formula  case  method  remark  result
polar orthorhombic (Pca21) ZrO2 with Y on 6.25% of the cation sites and compensating vacancies on 1.56% of the O sites  (001) film at -1% biaxial strain, one quasi-random Zr30Y2O63 cell  r2SCAN+rVV10  -  volume per cation site 33.80 Å³; mean polar displacement of the anions from their fluorite sites 0.276 Å; mean in-plane stress (positive if tensile) -4.5 GPa
polar orthorhombic HfO2 (space group Pca2₁)  (011)-oriented layer strained biaxially by +3%, whole-crystal polarization flip by way of the tetragonal polymorph  r2SCAN+rVV10  the tetragonal structure is distorted  volume per cation site (at the transition state) 34.46 Å³; calculated band gap (at the transition state) 5.15 eV
tetragonal (P42/nmc) Hf0.5Zr0.5O2 with Al on 12.5% of the cation sites and compensating vacancies on 3.12% of the O sites  clamped to the polar phase's (001) plane at 0% biaxial strain, in its own lowest orientation, one quasi-random Hf14Zr14Al4O62 cell  r2SCAN+rVV10  the tetragonal cell is distorted, and is tetragonal only on average  volume per cation site 32.95 Å³; mean in-plane stress (positive if tensile) 1.8 GPa
wurtzite AlN containing 4.17 at.% scandium relative to total cations  zero pressure, single Al46Sc2N48 SQS realization, lowest switching path found with all atoms free to move independently, 48 f.u.  r2SCAN+rVV10  -  volume per cation site (at the transition state) 21.44 Å³; c/a ratio (at the transition state) 1.613; calculated band gap (at the transition state) 4.29 eV